tetragonal BaPdF$_4$ (P4$_2$/mmc), element: F
functional: r2SCAN-L
mean ¹⁹F isotropic shielding: 512 ppm
σ(¹⁹F) spread between sites: 0 ppm

tetragonal BaKrF$_8$ (P422), element: F
functional: r2SCAN-L
mean ¹⁹F isotropic shielding: -775 ppm
σ(¹⁹F) spread between sites: 0 ppm